Computed values

At the LAK ΔSCF on r²SCAN geometries level, an In atom (with a share of the trapped electrons; neighbours O at 2.15, 2.22, 2.32 and 2.33 Å; nearest metal In at 2.92 Å; 2.92 Å from the defect) at interstitial H (charge -1; as a hydroxyl; nearest metals In at 2.5 Å, In at 2.7 Å, Zn at 2.7 Å, In at 2.7 Å and In at 2.9 Å) in low-density amorphous InGaZnO₄ (5.53 g/cm³) (remark: not checked against measurements; a learned potential made the glass; metals trap two of the electrons, and in HSE06 such forms are almost never as stable as charge +1; includes a lasting rearrangement of the glass; without the cell's charged background, about 0.2 eV higher per unit of positive charge) shows an In 3d XPS binding energy shift vs. the mean over In atoms in the defect-free film of -0.19 eV.
According to HSE06 ΔSCF on r²SCAN geometries, an In atom (neighbours O at 2.05, 2.11, 2.16, 2.17 and 2.18 Å; nearest metal Zn at 3.06 Å; 2.52 Å from the defect) at interstitial H (charge +1; as a hydroxyl; nearest metals In at 2.5 Å, Ga at 2.7 Å, In at 2.7 Å, In at 2.8 Å and In at 3.1 Å) in a-In–Ga–Zn–O with cation ratio In:Ga:Zn = 2:1:1 (remark: not checked against measurements; a learned potential made the glass; without the cell's charged background, about 0.2 eV higher per unit of positive charge) has an In 3d XPS binding energy shift vs. the mean over In atoms in the defect-free film of 0.59 eV.
According to r²SCAN ΔSCF, an In atom (neighbours O at 2.06, 2.07, 2.15, 2.21 and 2.38 Å; nearest metal In at 3.19 Å; 2.61 Å from the defect) at an O vacancy (charge +2; the missing O was bonded to 3 In and 1 Ga; nearest metals Ga at 2.1 Å, In at 2.2 Å, In at 2.6 Å, In at 2.6 Å and Ga at 3.3 Å) in amorphous In-Ga oxide (In:Ga = 2:1) (remark: not checked against measurements; a learned potential made the glass; without the cell's charged background, about 0.2 eV higher per unit of positive charge) has an In 3d XPS binding energy shift vs. the mean over In atoms in the defect-free film of 0.74 eV.
At the LAK ΔSCF on r²SCAN geometries level, an In atom (with a share of the trapped electrons; neighbours O at 2.10, 2.29 and 2.31 Å; nearest metal In at 3.26 Å; 1.68 Å from the defect) at an O vacancy holding one H (charge -1; as H on metal; the missing O was bonded to 1 In, 1 Ga and 1 Zn; nearest metals In at 1.7 Å, In at 2.0 Å, In at 2.3 Å, Zn at 2.3 Å and Zn at 3.7 Å) in amorphous In-Ga-Zn oxide (In:Ga:Zn = 5:1:6) (remark: not checked against measurements; a learned potential made the glass; the structure isn't a minimum in HSE06; metals trap two of the electrons, and in HSE06 such forms are almost never as stable as charge +1; without the cell's charged background, about 0.2 eV higher per unit of positive charge) shows an In 3d XPS binding energy shift vs. the mean over In atoms in the defect-free film of -0.27 eV.
According to HSE06 ΔSCF on r²SCAN geometries, an In atom (neighbours O at 2.12, 2.15, 2.17, 2.17, 2.18 and 2.20 Å; nearest metal In at 3.15 Å; 2.85 Å from the defect) at interstitial H (charge +1; as a hydroxyl; nearest metals In at 2.5 Å, In at 2.6 Å, In at 2.7 Å, In at 2.7 Å and In at 2.7 Å) in amorphous In₂O₃ (remark: not checked against measurements; a learned potential made the glass; without the cell's charged background, about 0.2 eV higher per unit of positive charge) has an In 3d XPS binding energy shift vs. the mean over In atoms in the defect-free film of -0.01 eV.
At the HSE06 ΔSCF level, an In atom (bonded to 4 O at 2.06 to 2.31 Å and 1 N at 2.13 Å; bonded to the added N; 2.4 Å into the amorphous In2O3 from the interface) at an O vacancy with added NH (charge +2; 1.3 Å into the amorphous In2O3 from the interface) in a stack of amorphous HfO2 on amorphous In2O3 (remark: atoms' shifts narrowly missed their lab check; one small model of the interface; includes a wider rearrangement of the stack) shows an In 3d CLS vs. mean BE inside defect-free a-In₂O₃ of 0.01 eV.